DFT results

At the r2SCAN meta-GGA level, VFeCoZn (F-43m) shows an interband ε2 (3 eV) of 21 and an interband ε2 (5 eV) of 7.6.
At the r2SCAN meta-GGA level, tetragonal Ca2Pd4GeSb3 (P-4m2) shows an interband ε2 (3 eV) of 6.5 and an interband ε2 (5 eV) of 6.7.
At the r2SCAN meta-GGA level, tetragonal Pd9Ga2Sn (P4/mmm) shows an interband ε2 (0.5 eV) of 33, an interband ε2 (0.75 eV) of 23, an interband ε2 (1 eV) of 23, an interband ε2 (1.25 eV) of 30, an interband ε2 (1.5 eV) of 40 and an interband ε2 (2 eV) of 35.
At the r2SCAN meta-GGA level, YHf2Zr3N6 (C2/m) shows an interband ε2 (0.5 eV) of 75, an interband ε2 (0.75 eV) of 38, an interband ε2 (1 eV) of 12, an interband ε2 (1.25 eV) of 5.5, an interband ε2 (1.5 eV) of 3.1 and an interband ε2 (2 eV) of 1.3.
At the r2SCAN meta-GGA level, Ti10In3Sb3 (P-62m) shows an interband ε2 (3 eV) of 11 and an interband ε2 (5 eV) of 11.
According to r2SCAN+rVV10, TlCuAsSe3 (P21/m) has an interband ε2 (0.5 eV) of 26, an interband ε2 (0.75 eV) of 18, an interband ε2 (1 eV) of 12, an interband ε2 (1.25 eV) of 5.4, an interband ε2 (1.5 eV) of 3.5 and an interband ε2 (2 eV) of 12.
At the r2SCAN meta-GGA level, hexagonal MnFe6P4 (P-6m2) shows an interband ε2 (3 eV) of 13 and an interband ε2 (5 eV) of 9.9.
At the r2SCAN meta-GGA level, trigonal Hf6CO (P-31c) shows an interband ε2 (0.5 eV) of 52, an interband ε2 (0.75 eV) of 50, an interband ε2 (1 eV) of 30, an interband ε2 (1.25 eV) of 25, an interband ε2 (1.5 eV) of 22 and an interband ε2 (2 eV) of 18.
According to r2SCAN meta-GGA, tetragonal CuGeP2 (I-42d) has an interband ε2 (0.5 eV) of 28, an interband ε2 (0.75 eV) of 18, an interband ε2 (1 eV) of 11, an interband ε2 (1.25 eV) of 7.4, an interband ε2 (1.5 eV) of 7.9 and an interband ε2 (2 eV) of 2.2.
According to r2SCAN meta-GGA, orthorhombic Hf4RhGa3 (Pmm2) has an interband ε2 (0.5 eV) of 63, an interband ε2 (0.75 eV) of 52, an interband ε2 (1 eV) of 46, an interband ε2 (1.25 eV) of 33, an interband ε2 (1.5 eV) of 28 and an interband ε2 (2 eV) of 16.
According to r2SCAN meta-GGA, BaZn2AlSi (I4mm) has an interband ε2 (3 eV) of 20 and an interband ε2 (5 eV) of 5.5.
At the r2SCAN meta-GGA level, Sr2Pt5Ge4 (Fmmm) shows an interband ε2 (0.5 eV) of 64, an interband ε2 (0.75 eV) of 39, an interband ε2 (1 eV) of 26, an interband ε2 (1.25 eV) of 23, an interband ε2 (1.5 eV) of 17 and an interband ε2 (2 eV) of 12.
At the r2SCAN meta-GGA level, CaRhZnSi2 (I-4m2) shows an interband ε2 (0.5 eV) of 54, an interband ε2 (0.75 eV) of 42, an interband ε2 (1 eV) of 33, an interband ε2 (1.25 eV) of 18, an interband ε2 (1.5 eV) of 13 and an interband ε2 (2 eV) of 7.6.
At the r2SCAN meta-GGA level, cubic CaLaAgAl (F-43m) shows an interband ε2 (3 eV) of 5.9 and an interband ε2 (5 eV) of 4.6.
According to r2SCAN meta-GGA, orthorhombic Mg8Ir2Pt (Immm) has an interband ε2 (0.5 eV) of 48, an interband ε2 (0.75 eV) of 32, an interband ε2 (1 eV) of 34, an interband ε2 (1.25 eV) of 35, an interband ε2 (1.5 eV) of 25 and an interband ε2 (2 eV) of 14.
At the r2SCAN meta-GGA level, YAgInSn (Pmmm) shows an interband ε2 (0.5 eV) of 21, an interband ε2 (0.75 eV) of 27, an interband ε2 (1 eV) of 33, an interband ε2 (1.25 eV) of 36, an interband ε2 (1.5 eV) of 37 and an interband ε2 (2 eV) of 23.
According to r2SCAN meta-GGA, tetragonal CaPtAuGe2 (P4/nmm) has an interband ε2 (3 eV) of 8.0 and an interband ε2 (5 eV) of 7.1.
At the r2SCAN meta-GGA level, hexagonal InNbS2 (P6_3/mmc) shows an interband ε2 (0.5 eV) of 29, an interband ε2 (0.75 eV) of 23, an interband ε2 (1 eV) of 20, an interband ε2 (1.25 eV) of 15, an interband ε2 (1.5 eV) of 11 and an interband ε2 (2 eV) of 9.6.
According to r2SCAN meta-GGA, orthorhombic AuSn3As2 (Immm) has an interband ε2 (0.5 eV) of 91, an interband ε2 (0.75 eV) of 74, an interband ε2 (1 eV) of 83, an interband ε2 (1.25 eV) of 70, an interband ε2 (1.5 eV) of 47 and an interband ε2 (2 eV) of 28.
According to r2SCAN meta-GGA, orthorhombic Y4AlGe8 (Pmm2) has an interband ε2 (0.5 eV) of 124, an interband ε2 (0.75 eV) of 71, an interband ε2 (1 eV) of 42, an interband ε2 (1.25 eV) of 34, an interband ε2 (1.5 eV) of 28 and an interband ε2 (2 eV) of 21.
At the r2SCAN meta-GGA level, rhombohedral Rh2Se3 (R-3c) shows an interband ε2 (0.5 eV) of 5.2, an interband ε2 (0.75 eV) of 6.9, an interband ε2 (1 eV) of 22, an interband ε2 (1.25 eV) of 26, an interband ε2 (1.5 eV) of 24 and an interband ε2 (2 eV) of 21.
According to r2SCAN meta-GGA, orthorhombic Zr3Ti (Imm2) has an interband ε2 (3 eV) of 16 and an interband ε2 (5 eV) of 7.7.
According to r2SCAN meta-GGA, tetragonal ScPd9In2 (P4/mmm) has an interband ε2 (3 eV) of 11 and an interband ε2 (5 eV) of 5.8.
According to r2SCAN meta-GGA, tetragonal CrNi6In (P4/mmm) has an interband ε2 (3 eV) of 12 and an interband ε2 (5 eV) of 6.5.
At the r2SCAN meta-GGA level, Sc3MgPd2 (P4/mmm) shows an interband ε2 (3 eV) of 5.9 and an interband ε2 (5 eV) of 10.
According to r2SCAN meta-GGA, monoclinic Au3AlBi2 (Pm) has an interband ε2 (3 eV) of 12 and an interband ε2 (5 eV) of 4.7.
At the r2SCAN meta-GGA level, orthorhombic Sr2Ga5Sn (Cmcm) shows an interband ε2 (3 eV) of 16 and an interband ε2 (5 eV) of 5.4.
At the r2SCAN meta-GGA level, ScPdAs (P63mc) shows an interband ε2 (0.5 eV) of 24, an interband ε2 (0.75 eV) of 14, an interband ε2 (1 eV) of 14, an interband ε2 (1.25 eV) of 13, an interband ε2 (1.5 eV) of 13 and an interband ε2 (2 eV) of 17.
At the r2SCAN meta-GGA level, tetragonal SrHfTiIr2 (I-4m2) shows an interband ε2 (3 eV) of 11 and an interband ε2 (5 eV) of 11.
At the r2SCAN+rVV10 level, orthorhombic CdSnSbAs (I2_12_12_1) shows an interband ε2 (3 eV) of 13 and an interband ε2 (5 eV) of 9.9.
According to r2SCAN meta-GGA, TiRuAl (Cmcm) has an interband ε2 (0.5 eV) of 27, an interband ε2 (0.75 eV) of 25, an interband ε2 (1 eV) of 20, an interband ε2 (1.25 eV) of 22, an interband ε2 (1.5 eV) of 24 and an interband ε2 (2 eV) of 20.
At the r2SCAN meta-GGA level, tetragonal VGa (P4/mmm) shows an interband ε2 (0.5 eV) of 8.4, an interband ε2 (0.75 eV) of 12, an interband ε2 (1 eV) of 12, an interband ε2 (1.25 eV) of 13, an interband ε2 (1.5 eV) of 14 and an interband ε2 (2 eV) of 20.